hexagonal InTi4GeN2 (P-6m2, No. 187) was studied in r2SCAN meta-GGA, where its electronic DOS in a window of about ±0.2 eV centered on the Fermi energy equals 0.522 states/eV per atom.
The (100) surface of HfZrAg (P4/nmm) (4.6 Å film) was studied in r2SCAN meta-GGA, where its electronic DOS in a window of about ±0.2 eV centered on the Fermi energy equals 1.220 states/eV per atom.
Within r2SCAN meta-GGA, the (100) surface of Ag2CuSnTe4 (I-42m) (9.2 Å film) is found to have an electronic DOS in a window of about ±0.2 eV centered on the Fermi energy of 0.485 states/eV per atom.
Within v2-sregTM, a (110)-oriented cubic AlYLaMg surface (F-43m, No. 216) (7.9 Å film) is found to have an electronic DOS in a window of about ±0.2 eV centered on the Fermi energy of 0.879 states/eV per atom.
Within r2SCAN meta-GGA, monoclinic Ti4HfC2N3 (C2/m, No. 12) is found to have an electronic DOS in a window of about ±0.2 eV centered on the Fermi energy of 0.320 states/eV per atom.
The (0001) surface of Pd3Ag (P63/mmc) (9.1 Å film) was studied in r2SCAN meta-GGA, where its electronic DOS in a window of about ±0.2 eV centered on the Fermi energy equals 1.204 states/eV per atom.
orthorhombic Ni2CoMoSi5 (Imm2, No. 44) was studied in HSE06 hybrid DFT, where its electronic DOS in a window of about ±0.2 eV centered on the Fermi energy equals 0.326 states/eV per atom.
a (010)-oriented orthorhombic Ga2Ag5Ba surface (Immm, No. 71) (3.8 Å film) was studied in r2SCAN+D4, where its electronic DOS in a window of about ±0.2 eV centered on the Fermi energy equals 0.386 states/eV per atom.
Within vdW-DF3-opt2, a (101)-oriented tetragonal La4Ba2As3N2 surface (I4/mmm, No. 139) (4.8 Å film) is found to have an electronic DOS in a window of about ±0.2 eV centered on the Fermi energy of 0.552 states/eV per atom.
a (110)-oriented monoclinic Mo8W2Ta surface (C2/m, No. 12) (8.3 Å film) was studied in HSE12s, where its electronic DOS in a window of about ±0.2 eV centered on the Fermi energy equals 0.691 states/eV per atom.
Within DFT-LDA, a (11-20)-oriented hexagonal Ti2NSb surface (P63/mmc, No. 194) (8.0 Å film) is found to have an electronic DOS in a window of about ±0.2 eV centered on the Fermi energy of 0.709 states/eV per atom.
Within HSE06 hybrid DFT, a (100)-oriented monoclinic Co7Ge3 surface (C2/m, No. 12) (12.0 Å film) is found to have an electronic DOS in a window of about ±0.2 eV centered on the Fermi energy of 0.233 states/eV per atom, a spin polarisation in the vicinity of the Fermi level of 0.02 % and a largest atomic spin magnetic moment of 2.099 μB.